DFT results

Ga-Zn-O in the amorphous phase (Ga:Zn at. ratio 5:1), Ga atom (bonded to 4 O at 1.81 to 1.91 Å), pristine, quenched model 7 | LAK on r2SCAN geometries (remark: such values missed their lab check; a learned potential made the glass) | gallium-71 quadrupolar coupling C_Q -23.0 MHz
amorphous In-Ga-Zn oxide (In:Ga:Zn = 2:3:1), Ga atom (bonded to 4 O; 3.95 Å from the defect) at interstitial H (charge -1; as H on metal; nearest metals Zn at 1.6 Å, Ga at 1.7 Å, Ga at 3.2 Å, Ga at 3.5 Å and Zn at 3.6 Å) | LAK on r2SCAN geometries (remark: such values missed their lab check; a learned potential made the glass; usually not the lowest form at this charge) | gallium-71 quadrupolar coupling C_Q 17.6 MHz
Ga-Zn-O in the amorphous phase (Ga:Zn at. ratio 1:1), Ga atom (bonded to 5 O; 2.49 Å from the defect) at interstitial H (charge -1; as a hydroxyl; nearest metals Zn at 2.4 Å, Ga at 2.5 Å, Ga at 2.6 Å, Zn at 2.7 Å and Ga at 3.0 Å) | LAK on r2SCAN geometries (remark: such values missed their lab check; a learned potential made the glass; metals trap two of the electrons; includes a lasting rearrangement of the glass; the sign means little, as η is near 1) | gallium-71 quadrupolar coupling C_Q 14.7 MHz
non-crystalline Ga2O3, Ga atom (bonded to 4 O; 3.52 Å from the defect) at an O vacancy with one H 2.9 Å away (charge -1; as H on metal; the missing O was bonded to 3 Ga; the metals nearest to the vacant site are Ga at 1.3 Å, Ga at 1.6 Å, Ga at 2.6 Å, Ga at 3.5 Å and Ga at 3.5 Å) | DFT (r2SCAN) (remark: such values missed their lab check; a learned potential made the glass; metals trap two of the electrons) | gallium-71 quadrupolar coupling C_Q -21.1 MHz | electric field gradient asymmetry parameter 0.57
In-Ga-O in the amorphous phase (In:Ga at. ratio 1:5), Ga atom (bonded to 5 O; to 4 O without the defect; 3.27 Å from the defect) at interstitial H (charge -1; as a hydroxyl; nearest metals Ga at 2.6 Å, In at 2.7 Å, Ga at 2.8 Å, Ga at 2.9 Å and Ga at 3.2 Å) | LAK on r2SCAN geometries (remark: such values missed their lab check; a learned potential made the glass; metals trap two of the electrons, and in HSE06 such forms are almost never as stable as charge +1; includes a lasting rearrangement of the glass) | gallium-71 quadrupolar coupling C_Q -17.0 MHz
Ga-Zn-O in the amorphous phase (Ga:Zn at. ratio 2:1), Ga atom (bonded to 4 O at 1.80 to 1.89 Å) (the lower in coupling of 2 such), pristine, quenched model 3 | r2SCAN with semicore states (remark: such values missed their lab check; a learned potential made the glass) | gallium-71 quadrupolar coupling C_Q -17.9 MHz
amorphous InGaZnO_x (In/Ga/Zn molar ratio 1/2/1), Ga atom (with a share of the trapped electrons; neighbours O at 1.89, 1.94 and 1.95 Å; nearest metal In at 2.81 Å; 1.81 Å from the defect) at an O vacancy with one H 3.9 Å away (charge -1; as H on metal; the missing O was bonded to 1 In, 2 Ga and 1 Zn; the metals nearest to the vacant site are Ga at 1.8 Å, In at 2.0 Å, In at 2.2 Å, Zn at 2.5 Å and In at 3.2 Å) | LAK on r2SCAN geometries (remark: such values missed their lab check; a learned potential made the glass; the structure isn't a minimum in HSE06; metals trap two of the electrons, and in HSE06 such forms are almost never as stable as charge +1) | gallium-71 quadrupolar coupling C_Q -20.0 MHz | electric field gradient asymmetry parameter 0.53
amorphous InGaZnO_x (In/Ga/Zn molar ratio 1/4/1), Ga atom (bonded to 4 O at 1.79 to 2.00 Å), pristine, quenched model 3 | r2SCAN with semicore states (remark: such values missed their lab check; a learned potential made the glass) | gallium-71 quadrupolar coupling C_Q 30.3 MHz